| Formula | Space group | System | Theory | Remark | Result | lab value |
|---|---|---|---|---|---|---|
| Ag2 Hg1 Se4 Si1 | Pmn2<sub>1</sub>, #31 | - | r²SCAN | - | directional harmonic mean hole mass ⟨1/m<sub>h</sub>*⟩⁻¹ 0.708 m0; median optical transition energy 4.338 eV | - |
| ramsdellite TiO2 | Pnma | +3% uniaxial strain along [010], other dimensions held | GFN1-xTB (tight binding) | - | directional harmonic mean hole mass ⟨1/m<sub>h</sub>*⟩⁻¹ 1.241 m0; energy difference ΔE with respect to the unstrained lattice 7.372 meV/atom; applied uniaxial stress (σ > 0 for tension) 7.728 GPa | unstrained TiO2 (anatase, I41/amd): hole mass 0.8 m_e |
| C22 F14 | P2<sub>1</sub>/c, #14 | -3% biaxial strain in the (010) plane | r2SCAN+rVV10 | - | directional harmonic mean hole mass ⟨1/m<sub>h</sub>*⟩⁻¹ 2.342 m0 | - |
| C4H6N4O3Se2 | P-1 | - | r2SCAN+rVV10 | doubtful | directional harmonic mean hole mass ⟨1/m<sub>h</sub>*⟩⁻¹ 5.723 m0 | - |
| Hg2 Mg5 S4 Se3 | R3m, #160 | - | MS1 | - | directional harmonic mean hole mass ⟨1/m<sub>h</sub>*⟩⁻¹ 0.312 m0 | - |
| Ga4 S2 Se1 Te1 | - | freestanding sheet, +1.5% uniaxial strain along a shortest lattice vector, other dimensions held | MS2 | - | directional harmonic mean hole mass ⟨1/m<sub>h</sub>*⟩⁻¹ 0.236 m0 | - |
| Cu3 Nb1 Se3 Te1 | R3m, #160 | - | mBJ | - | directional harmonic mean hole mass ⟨1/m<sub>h</sub>*⟩⁻¹ 0.686 m0; median optical transition energy 4.016 eV | - |
| C<sub>4</sub>H<sub>9</sub>N<sub>7</sub> | P2<sub>1</sub>/m, #11 | at 8 GPa | HSEsol | doubtful | directional harmonic mean hole mass ⟨1/m<sub>h</sub>*⟩⁻¹ 3.844 m0 | - |
| lead molybdenum oxide (Pb<sub>2</sub>MoO<sub>5</sub>) | I4mm, #107 | - | PBEsol | - | directional harmonic mean hole mass ⟨1/m<sub>h</sub>*⟩⁻¹ 0.931 m0 | - |
| C<sub>18</sub>H<sub>4</sub>Cl<sub>4</sub>P<sub>4</sub>S<sub>4</sub> | P-1, #2 | - | r2SCAN+D3(BJ) | doubtful: the cells may differ in a second way, such as a distortion that only some of them made, so their differences needn't come from the stated change | directional harmonic mean hole mass ⟨1/m<sub>h</sub>*⟩⁻¹ 2.103 m0 | - |
| strontium calcium lead telluride (SrCa<sub>2</sub>PbTe<sub>4</sub>) | P2/m, #10 | - | PBEsol | - | directional harmonic mean hole mass ⟨1/m<sub>h</sub>*⟩⁻¹ 0.571 m0; arithmetic mean of the Voigt and Reuss shear moduli 22.99 GPa; modulus of elasticity (Hill average) 57.91 GPa; Voigt-Reuss-Hill Poisson ratio ν<sub>VRH</sub> 0.260; polycrystalline longitudinal elastic wave velocity v<sub>l</sub> 3.575 km s⁻¹ | - |
| Mg4 S1 Te3 | P3m1, #156 | - | vdW-DF-cx | - | directional harmonic mean hole mass ⟨1/m<sub>h</sub>*⟩⁻¹ 0.552 m0 | - |
| Be1 Ge1 Na2 Sb2 | P3m1, #156 | - | r²SCAN | - | directional harmonic mean hole mass ⟨1/m<sub>h</sub>*⟩⁻¹ 0.517 m0; median optical transition energy 3.188 eV | - |
| pseudobrookite-type MgTi<sub>2</sub>O<sub>5</sub> | - | +1.6% biaxial strain in the (010) plane | PBEsol | doubtful | directional harmonic mean hole mass ⟨1/m<sub>h</sub>*⟩⁻¹ 1.125 m0 | - |
| lanthanum yttrium aluminum oxide (LaYAl<sub>2</sub>O<sub>6</sub>) | R32, #155 | - | r²SCAN | doubtful | directional harmonic mean hole mass ⟨1/m<sub>h</sub>*⟩⁻¹ 1.040 m0 | - |
| F1 H1 O1 Sr1 | P6<sub>3</sub>mc, #186 | +4.5% shear strain between [1-100] and [11-20] | MVS | doubtful | directional harmonic mean hole mass ⟨1/m<sub>h</sub>*⟩⁻¹ 7.547 m0 | - |
| cubic BaZrO<sub>3</sub> | - | - | GLLB-SC | doubtful | directional harmonic mean hole mass ⟨1/m<sub>h</sub>*⟩⁻¹ 1.330 m0 | - |
| Sr2TiPbO6 | R-3 | - | PBEsol | doubtful | directional harmonic mean hole mass ⟨1/m<sub>h</sub>*⟩⁻¹ 1.823 m0 | - |
| rock-salt RbF | Fm-3m, #225 | +2% uniaxial strain along [001] | vdW-DF-C09 | doubtful | directional harmonic mean hole mass ⟨1/m<sub>h</sub>*⟩⁻¹ 2.610 m0 | - |
| C<sub>8</sub>H<sub>6</sub>Te<sub>2</sub> | P2<sub>1</sub>/c, #14 | at 1.5 GPa | r²SCAN | - | directional harmonic mean hole mass ⟨1/m<sub>h</sub>*⟩⁻¹ 0.887 m0 | - |
| spinel Si<sub>3</sub>N<sub>4</sub> | - | -1.6% uniaxial strain along [110] | HSE06 | doubtful | directional harmonic mean hole mass ⟨1/m<sub>h</sub>*⟩⁻¹ 0.707 m0 | - |
| magnesium cadmium zinc sulfide (Mg<sub>3</sub>Cd<sub>2</sub>ZnS<sub>6</sub>) | P-4m2, #115 | - | r²SCAN | - | directional harmonic mean hole mass ⟨1/m<sub>h</sub>*⟩⁻¹ 0.588 m0 | - |
| Cd3 S5 Se2 Zn4 | R3m, #160 | - | r²SCAN | - | directional harmonic mean hole mass ⟨1/m<sub>h</sub>*⟩⁻¹ 0.500 m0 | - |
| strontium zirconium hafnium oxide (Sr<sub>2</sub>ZrHfO<sub>6</sub>) | Fm-3m, #225 | - | HISS | doubtful | directional harmonic mean hole mass ⟨1/m<sub>h</sub>*⟩⁻¹ 1.196 m0 | - |
| Bi1 C3 Lu1 N6 | R3, #146 | - | PBEsol | - | directional harmonic mean hole mass ⟨1/m<sub>h</sub>*⟩⁻¹ 1.524 m0 | - |
| Ge2 S2 Sn1 Te1 | P3m1, #156 | - | TASK | - | directional harmonic mean hole mass ⟨1/m<sub>h</sub>*⟩⁻¹ 0.663 m0 | - |
| Ca1 In2 O6 Si1 | Cc, #9 | at 6 GPa | PBEsol | doubtful | directional harmonic mean hole mass ⟨1/m<sub>h</sub>*⟩⁻¹ 2.226 m0 | - |
| CsICl6 | R-3 | -4.5% biaxial strain in the (0001) plane | TASK | doubtful | directional harmonic mean hole mass ⟨1/m<sub>h</sub>*⟩⁻¹ 3.134 m0 | - |
| C7H6FN3O4S2 | P1 | +1.2% biaxial strain in the (001) plane | r2SCAN+D3(BJ) | doubtful | directional harmonic mean hole mass ⟨1/m<sub>h</sub>*⟩⁻¹ 6.503 m0 | - |
| Cl6 Hg1 Si1 | R-3, #148 | - | r²SCAN | - | directional harmonic mean hole mass ⟨1/m<sub>h</sub>*⟩⁻¹ 1.393 m0 | - |
| zinc titanium nitride (ZnTiN<sub>2</sub>) | I-42d, #122 | - | r²SCAN | - | directional harmonic mean hole mass ⟨1/m<sub>h</sub>*⟩⁻¹ 0.966 m0 | - |
| Bi1 Ge1 Se3 | R-3, #148 | - | r2SCAN+D3(BJ) | - | directional harmonic mean hole mass ⟨1/m<sub>h</sub>*⟩⁻¹ 0.414 m0 | - |